Calculated properties

With GGA-PBEsol, we obtain for the (010) surface of HgSn3SbP [P21/m] (4.0 Å film) a CBM depth below vacuum of 4.31 eV.
Calculations on a (11-20)-oriented Rb4SeTe surface [#166] (8.7 Å thick film) with N12-SX yield a CBM depth below vacuum of 1.51 eV.